Simulation summary

mBEEF predicts that Cs₂SbF₆ [Fm-3m] (remark: doubtful: the average over energy may be far from the value at the Fermi level itself, and can even change the other way) has an average DOS within approximately ±0.2 eV of the Fermi level of 0.521 states/eV per atom.
PBEsol+SOC gives CeRu₂As₂ [I4/mmm] (ε_biax = +1% in the (001) plane) an average DOS within approximately ±0.2 eV of the Fermi level of 1.347 states/eV per atom, a largest on-site spin moment of 0.460 Bohr magnetons and a maximum absolute m_orb over all atomic sites of 0.383 Bohr magnetons.
GGA-PBEsol predicts that Cr₂Ir [Fd-3m] (ε_biax = +0.5% in the (001) plane) has an average DOS within approximately ±0.2 eV of the Fermi level of 0.769 states/eV per atom, a strain energy Es of 0.965 meV per atom and an average of the two in-plane principal stresses (tension taken as positive) of 2.512 GPa.
HSE predicts that Si [I4/mmm] has an average DOS within approximately ±0.2 eV of the Fermi level of 0.352 states/eV per atom.